When a freestanding Hf0.5Zr0.5O2 membrane with (110) faces and 8 cation layers, derived from the polar oIII polymorph (Pca2_1) (polar axis c, Hf and Zr in alternate planes, with 1 × (O replaced by NH) on each face per 37 Å² cell) is calculated with r2SCAN+rVV10 (remark: not checked against measurements; sensitive to the arrangement of H; the k-mesh can miss a band edge), the two-surface average ionization energy (IE) is 5.49 eV, the mean electron affinity of the two faces is 1.65 eV and the calculated energy band gap (counting any surface states) is 3.85 eV.

We ran one-shot HSE06 on r2SCAN+rVV10 orbitals and geometries on an M-phase (P21/c) HfO2 (100) film with 6 layers of metal ions and vacuum on both sides (in-plane lattice relaxed, with areas as cut, bare) (remark: not checked against measurements; the k-mesh can miss a band edge) and found that its two-surface average ionization energy (IE) is 8.31 eV, its mean electron affinity of the two faces is 2.93 eV and its calculated energy band gap (counting any surface states) is 5.38 eV.

When a free-standing (111) film of 2 cation layers cut from monoclinic (P21/c) ZrO2 (with 4 H2O taken up on each face per 49 Å² cell) is calculated with HSE06 on r2SCAN+rVV10 geometries (remark: not checked against measurements; sensitive to the arrangement of H; the k-mesh can miss a band edge), the two-surface average ionization energy (IE) is 7.25 eV, the mean electron affinity of the two faces is 1.52 eV and the calculated energy band gap (counting any surface states) is 5.72 eV.